{"formula": "amorphous InGaZnO4 (a-InGaZnO4)", "case": "Ga atom (bonded to 4 O; 3.39 Å from the defect) at an O vacancy holding one H (charge -1; as H on metal; the missing O was bonded to 1 Ga and 2 Zn; nearest metals Ga at 1.7 Å, Zn at 1.9 Å, Zn at 2.1 Å, Ga at 3.2 Å and Ga at 3.6 Å)", "xc": "LAK on r2SCAN geometries", "remark": "such values missed their lab check; a learned potential made the glass; it may ionize in a larger cell; metals trap two of the electrons, and in HSE06 such forms are almost never as stable as charge +1", "C_Q(⁷¹Ga) [MHz]": 21.9}